Computed values

monoclinic (P21/c) Hf0.5Zr0.5O2 with Al on 6.25% of the cation sites and F on 3.12% of the anion sites, stress-free, one quasi-random Hf15Zr15Al2O62F2 cell; r2SCAN+rVV10 (remark: not checked against measurements); polycrystalline bulk modulus in the Hill approximation 206 GPa; isotropic aggregate shear modulus, (GV + GR)/2 89 GPa
Hf0.5Zr0.5O2:(Mg,Ta) in the polar Pca2₁ phase, on 3.12% and 6.25% of cation sites respectively, unstressed, disorder represented by a single Zr15Hf14Ta2MgO64 quasirandom cell; r²SCAN (remark: not checked against measurements); polycrystalline bulk modulus in the Hill approximation 205 GPa; isotropic aggregate shear modulus, (GV + GR)/2 109 GPa